At the HSE06 on r2SCAN+rVV10 geometries level, B-substituted wurtzite Ga$_{0.75}$Sc$_{0.25}$N (2.08% cation-site substitution) (fully relaxed, one Ga$_{35}$Sc$_{12}$BN$_{48}$ SQS, uniform switching through the layered hexagonal (P6_3/mmc) structure) (remark: not checked against measurements) shows a ferroelectric switching barrier of 268.0 meV per formula unit.
At the PBEsol level, hexagonal wurtzite Al$_{0.83}$Sc$_{0.17}$N with compensating cation and N vacancies at sublattice site fractions of 2.08% and 2.08% respectively (zero external stress, single Al$_{39}$Sc$_8$N$_{47}$ SQS cell, lowest-lying free (unconstrained) switching path found, 48-f.u. cell) (remark: not checked against measurements) shows a ferroelectric switching barrier of 63.2 meV per formula unit.
At the r2SCAN+rVV10 level, Zn and Ti co-doped wurtzite GaN (12.5% and 12.5% of cation sites, respectively) (fully relaxed, one Ga$_{36}$Zn$_6$Ti$_6$N$_{48}$ SQS, uniform switching through the layered hexagonal (P6_3/mmc) structure) (remark: not checked against measurements) shows a ferroelectric switching barrier of 330.7 meV per formula unit, a ΔE between final and initial polarization states, E$_{final}$ − E$_{initial}$, with dopants kept on their original sites of -1.3 meV per formula unit and a half of the polarisation reversal 2P_s along the c-axis of 130.9 μC/cm².
According to LDA, polar orthorhombic (Pca21) HfO2 with uncompensated vacancies on 3.12% of the O sites ((001) film at 0% biaxial strain, Hf32O62 cell, lowest unconstrained path found for polarization reversal in 32 formula units) (remark: not checked against measurements; a path that begins at a vacancy wasn't tried) has a ferroelectric switching barrier of 38.1 meV per formula unit.